orthorhombic GaTa3C(130) slab (Cmcm) by r²SCAN -> r²SCAN ΔE_ads(H) -1.28 eV, r2SCAN-calculated adsorption energy E_ads for OH -1.846 eV, E_ads(H) − E_ads(OH) (r²SCAN) 0.56 eV
Mn3Cu (C2/m), (100) surface, slab: large by r²SCAN -> r²SCAN ΔE_ads(H) -0.713 eV, r2SCAN-calculated adsorption energy E_ads for CO -1.72 eV, E_ads(H) − E_ads(CO) (r²SCAN) 1.01 eV
Heusler SnNi2Mg(110) slab by r²SCAN -> r²SCAN ΔE_ads(H) -0.68 eV, r²SCAN ΔE_ads(S) -2.18 eV, E_ads(H) − E_ads(S) (r2SCAN) 1.50 eV
trigonal Zr2O (P312) by r²SCAN (remark: −1.07 eV on another face) -> r²SCAN ΔE_ads(H) -1.35 eV
Ti2LiO4 spinel(100) slab by r²SCAN -> r²SCAN ΔE_ads(H) -0.15 eV
orthorhombic TiHf2N(103) slab (Immm) by r²SCAN -> r²SCAN ΔE_ads(H) -0.94 eV, r²SCAN ΔE_ads(S) -4.02 eV, E_ads(H) − E_ads(S) (r2SCAN) 3.08 eV
hexagonal Pd12Ba2Ge7(12-31) slab (P-6) by r²SCAN -> r²SCAN ΔE_ads(H) -0.56 eV, r²SCAN ΔE_ads(S) -1.689 eV, E_ads(H) − E_ads(S) (r2SCAN) 1.13 eV
hexagonal FeHfGe(11-21) slab (P-62m) by r²SCAN -> r²SCAN ΔE_ads(H) -1.112 eV
VCu2 (P4/nmm), (001) surface, slab: large by r²SCAN -> r²SCAN ΔE_ads(H) -0.03 eV, r2SCAN-calculated adsorption energy E_ads for CO -0.90 eV, E_ads(H) − E_ads(CO) (r²SCAN) 0.87 eV
orthorhombic AlZr2Si(001) slab (Amm2) by r²SCAN -> r²SCAN ΔE_ads(H) -0.70 eV
rhombohedral ZnRh3Sr2(0001) slab (R-3m) by r²SCAN -> r²SCAN ΔE_ads(H) -0.90 eV, r²SCAN ΔE_ads(S) -3.463 eV, E_ads(H) − E_ads(S) (r2SCAN) 2.56 eV
cubic ZnCu2Zr(110) slab (Fm-3m) by r²SCAN -> r²SCAN ΔE_ads(H) -0.947 eV
L12 Ni3Mn(111) slab by r²SCAN -> r²SCAN ΔE_ads(H) -0.66 eV, r²SCAN ΔE_ads(O) -0.34 eV, E_ads(H) − E_ads(O) (r2SCAN) -0.32 eV
Ti4C3N (R-3m), (01-18) surface by r²SCAN -> r²SCAN ΔE_ads(H) -0.337 eV
orthorhombic Hg2CuTe3(010) slab (Imm2) by r²SCAN -> r²SCAN ΔE_ads(H) 0.03 eV, r²SCAN ΔE_ads(S) 0.35 eV, E_ads(H) − E_ads(S) (r2SCAN) -0.32 eV
cubic ZnReTi2(110) slab (Fm-3m) by r²SCAN -> r²SCAN ΔE_ads(H) -1.18 eV, r²SCAN ΔE_ads(N) -2.37 eV, E_ads(H) − E_ads(N) (r2SCAN) 1.193 eV
monoclinic Sr2CuP2O8(001) slab (C2/m) by r²SCAN -> r²SCAN ΔE_ads(H) 0.24 eV, r²SCAN ΔE_ads(S) 1.73 eV, E_ads(H) − E_ads(S) (r2SCAN) -1.49 eV
rhombohedral Rh9Y4Si5(0001) slab (R-3m) by r²SCAN -> r²SCAN ΔE_ads(H) -0.67 eV, r²SCAN ΔE_ads(S) -2.784 eV, E_ads(H) − E_ads(S) (r2SCAN) 2.11 eV
monoclinic GaMg3Ba(100) slab (P21/m) by r²SCAN -> r²SCAN ΔE_ads(H) -0.59 eV, r²SCAN ΔE_ads(O) -2.28 eV, E_ads(H) − E_ads(O) (r2SCAN) 1.69 eV
tetragonal GaTi2Sb3(001) slab (P-4m2) by r²SCAN -> r²SCAN ΔE_ads(H) -0.02 eV, r2SCAN-calculated adsorption energy E_ads for OH 0.155 eV, E_ads(H) − E_ads(OH) (r²SCAN) -0.17 eV
orthorhombic Pd6LaCa5(010) slab (Cmmm) by r²SCAN -> r²SCAN ΔE_ads(H) -0.50 eV, r2SCAN-calculated adsorption energy E_ads for CO -1.18 eV, E_ads(H) − E_ads(CO) (r²SCAN) 0.67 eV
orthorhombic FeZrSi(101) slab (Pnma) by r²SCAN -> r²SCAN ΔE_ads(H) -1.19 eV, r²SCAN ΔE_ads(O) -3.01 eV, E_ads(H) − E_ads(O) (r2SCAN) 1.82 eV
hexagonal Pd6La2P3(10-10) slab (P-62m) by r²SCAN -> r²SCAN ΔE_ads(H) -0.28 eV, r²SCAN ΔE_ads(S) -2.002 eV, E_ads(H) − E_ads(S) (r2SCAN) 1.72 eV
tetragonal In3Sc2(121) slab (P4/m) by r²SCAN -> r²SCAN ΔE_ads(H) -0.77 eV
hexagonal Mo3TlSe3(10-10) slab (P63/m) by r²SCAN -> r²SCAN ΔE_ads(H) 0.73 eV, r²SCAN ΔE_ads(N) 1.58 eV, E_ads(H) − E_ads(N) (r2SCAN) -0.85 eV
monoclinic IrLaO4(100) slab (P21/c) by r²SCAN -> r²SCAN ΔE_ads(H) -1.63 eV
hexagonal La5Ge3(0001) slab (P63/mcm) by r²SCAN -> r²SCAN ΔE_ads(H) -1.077 eV, r2SCAN-calculated adsorption energy E_ads for CO -2.38 eV, E_ads(H) − E_ads(CO) (r²SCAN) 1.30 eV
hexagonal Ga3Zr10Sb3(10-10) slab (P-62m) by r²SCAN -> r²SCAN ΔE_ads(H) -1.045 eV
orthorhombic nickel trialuminide (NiAl3) (Pnma) by r²SCAN -> r²SCAN ΔE_ads(H) -0.29 eV
tetragonal Hf4Se(101) slab (I-42d) by r²SCAN -> r²SCAN ΔE_ads(H) -1.27 eV
tetragonal FeTa4Ge(100) slab (P4/mcc) by r²SCAN -> r²SCAN ΔE_ads(H) -0.95 eV, r²SCAN ΔE_ads(O) -2.64 eV, E_ads(H) − E_ads(O) (r2SCAN) 1.69 eV
rhombohedral FeMn3Si4(10-11) slab (R3) by r²SCAN -> r²SCAN ΔE_ads(H) -0.26 eV, r²SCAN ΔE_ads(N) -0.48 eV, E_ads(H) − E_ads(N) (r2SCAN) 0.22 eV